DFT results

[DFT (PBEsol)] Ag₂Ni₃SbO₈ (R3̄m, rhombohedral), at 4 GPa: unit cell dimension a = 5.910 angstrom, lattice parameter c = 15.31 angstrom, ρ_calc = 6.900 g/cc, average nearest-neighbor distance = 1.975 angstrom, shortest Ni–neighbor distance in the first coordination shell = 1.888 angstrom, d_max from Ni to its first coordination shell = 2.004 angstrom